Calculated properties

When substitutional Hf on the Sc site in AlScGe [P4/nmm] (1 in 8) is calculated with DFT-HSE06, the substitutional energy is 0.24 eV.